Simulation summary

LDA run on CsLiTeBrCl5 (P1) finished: volume per atom = 30.7 Å^3/atom